Simulation summary

Formula, Case, Method, Remark, Segregation energy from the seventh atomic layer to the third atomic layer (negative if favourable) [eV], Segregation energy from the seventh atomic layer to the fifth atomic layer (negative if favourable) [eV]
clean InP(001)-(2×4) with surface heterodimers, "neutral C atom on P's site, surface supercell of 2.77 nm²", r2SCAN+rVV10, this method missed its lab check; a carrier lies partly on the slab's underside, -0.15, -0.18